Computed values

crystal; symmetry; theory; result
MgHfF₆; No. 123; PBE0; magnetic moment per atom 0.00 Bohr magnetons per atom
manganese carbodiimide; No. 58; r2SCAN; magnetic moment per atom 0.00 Bohr magnetons per atom
Cs₂AgNbSe₄; No. 70; PBE; "density 4.33 g/cc; energy relative to competing phases -40 meV atom⁻¹; cohesive energy (E_coh) 3.67 eV per atom"
FeAlF₆; No. 148; r2SCAN+U; magnetic moment per atom 0.00 Bohr magnetons per atom